We ran DFT-PBEsol on the (100) facet of NiPdPtFe [I-4m2] (5.7 Å thin film) and found that its D(E) averaged from about 0.2 eV below to about 0.2 eV above EF is 1.110 states/eV per atom and its max. atomic spin moment ms is 3.281 Bohr magnetons.
We ran vdW-DF on chlorine substituting for tellurium (6-fold site) in GeAs2Te4 [R-3m] (substituted fraction x = 1/16) (remark: doubtful: it includes the strain energy of another functional's geometry) and found that its energy of substitution is -1.10 eV.
We ran hybrid DFT (HSE06) on ordered W1.5Mo0.5Cr [P4/mmm] and found that its D(E) averaged from about 0.2 eV below to about 0.2 eV above EF is 0.302 states/eV per atom.
When the (001) facet of Ag8Pt [I4/mmm] (8.0 Å thin film) is calculated with SOGGA, the WF is 4.42 eV.
We ran DFT-PBEsol on gold substituting for silver (4-fold site) in BiAg2BaP [P4/nmm] (substituted fraction x = 1/16) and found that its energy of substitution is -0.04 eV.
We ran hybrid DFT (HSE06) on neutral interstitial hydrogen in InHf4N3 [P6_3/mmc] (48-atom supercell, referenced to the pure elements) (remark: doubtful: it includes the strain energy of another functional's geometry) and found that its formation energy E_f is 0.25 eV.
We ran DFT (r2SCAN) on niobium substituting for tantalum in Ta2CuO6 [Imm2] (substituted fraction x = 1/8) and found that its total spin magnetic moment of the cell is 4 Bohr magnetons and its max. atomic spin moment ms is 0.668 Bohr magnetons.
When a neutral Rb vacancy (17-fold site) in Rb2ZnAsH [P21/m] (30-atom cell, from the pure elements) is calculated with DFT (LDA) (remark: doubtful: it includes the strain energy of another functional's geometry), the formation energy E_f is 2.33 eV.
When a neutral Mg vacancy in Ca2Mg3Ga [R-3m] (24-atom cell, from the pure elements) is calculated with TM (remark: doubtful: it includes the strain energy of another functional's geometry), the formation energy E_f is 1.14 eV.
We ran vdW-DF on In substituting for Zn (next to 1 Se and 3 Te) in HgZn3SeTe3 [Amm2] (1 in 12) (remark: doubtful: it includes the strain energy of another functional's geometry) and found that its energy of substitution is 0.54 eV.
When the (11-20) facet of CuAg3 [R-3m] (12.7 Å thin film) is calculated with r²SCAN+SOC, the WF is 4.07 eV.
We ran DFT (r2SCAN) on MoV2 [Fd-3m] and found that its lattice parameter a is 6.985 Å.